Calculated properties

Compound	Symmetry	Theory	Maximum on-site magnetic moment [Bohr magnetons]	μ_0M [T]	Magnitude of the spin polarisation of the Fermi-level density of states [%]	Energy gain of the FM state over the most stable alternative spin configuration [meV per magnetic atom]
Co2GdGe2	I4/mmm, No. 139	r²SCAN	7.12	0.00	0.00	-25